Simulation summary

* SnGa3Rh2Ca2 (Cm): DFT-r2SCAN interband ε2 (0.5 eV) 48, interband ε2 (0.75 eV) 33, interband ε2 (1 eV) 27, interband ε2 (1.25 eV) 24, interband ε2 (1.5 eV) 19, interband ε2 (2 eV) 10
* Cu2SnS3 (Cmc21): DFT-r2SCAN interband ε2 (0.5 eV) 4.2, interband ε2 (0.75 eV) 4.3, interband ε2 (1 eV) 5.6, interband ε2 (1.25 eV) 5.5, interband ε2 (1.5 eV) 4.9, interband ε2 (2 eV) 7.8
* Zn2AgRu (P4/mmm): DFT-r2SCAN interband ε2 (3 eV) 18, interband ε2 (5 eV) 5.8
* Ag4NiLa5 (P4/mmm): DFT-r2SCAN interband ε2 (3 eV) 9.5, interband ε2 (5 eV) 5.7